Within harmonic transition-state theory on optB88-vdW//rev-vdW-DF2, the elementary step MoOCl4* + SiI3* → MoOCl3* + SiClI3* on Si-terminated tetragonal MoSi2(112) (remark: the same calculation in rev-vdW-DF2 missed its lab check on barriers; an adsorbate has partly split; the surface itself rearranges; a much lower path may exist) is found to have a log10 of the reverse rate coefficient in s⁻¹ per surface site at 300 °C, for unit coverages of the reacting species of -9.5.

Within harmonic transition-state theory on rev-vdW-DF2, the reaction MoO2I2* → MoOI2* + O* on Mo(111) (remark: this method missed its lab check on barriers; a bond is so stretched that an adsorbate may be little more than its pieces; a lower minimum than the products' lies just after the saddle; it probably has a faster way to split) is found to have a log10 of the reverse rate coefficient in s⁻¹ per surface site at 300 °C, for unit coverages of the reacting species of 8.5.

the reaction chd* → cyclo[CH2CHCHCHCHCH]* + H* on Ru(0001) precovered with 9.8 O per nm² (1.02 nm² cell, chd: 1,3-cyclohexadiene) was studied in harmonic transition-state theory on RPBE//rev-vdW-DF2 (remark: an adsorbed state may be short-lived), where its log10 of the reverse rate coefficient in s⁻¹ per surface site at 300 °C, for unit coverages of the reacting species equals 8.3.

the breakup of surface-bound TiI4 into surface-bound TiI3 and I fragments on (021)-oriented, Si-terminated C49 TiSi2 (crystal axes chosen so that a < c < b) was studied in harmonic transition-state theory on RPBE//rev-vdW-DF2 (remark: the saddle has no imaginary mode on a rigid slab; the surface itself rearranges; it probably has a faster way to split), where its log10 of the reverse rate coefficient in s⁻¹ per surface site at 300 °C, for unit coverages of the reacting species equals 6.8 and its log10 of the reactive sticking coefficient at 300 °C equals -4.9.

the conversion of hexafluoroacetylacetonate and N2H4 to hexafluoroacetylacetone (enol) and NH2NH on rhodium (211) (all species adsorbed) (Hhfac: hexafluoroacetylacetone (enol), hfac: hexafluoroacetylacetonate) was studied in harmonic transition-state theory on RPBE//rev-vdW-DF2, where its log10 of the reverse rate coefficient in s⁻¹ per surface site at 300 °C, for unit coverages of the reacting species equals 8.5.

the reaction Mo((CH3)3CN)2(N(CH3)2)2(NH)* → Mo((CH3)3CN)2(N(CH3)2)(NH)* + N(CH3)2* on Mo/N-terminated β-Mo2N(001) was studied in harmonic transition-state theory on rev-vdW-DF2 (remark: this method missed its lab check on barriers; the program warned about an electronic state), where its log10 of the reverse rate coefficient in s⁻¹ per surface site at 300 °C, for unit coverages of the reacting species equals -5.5.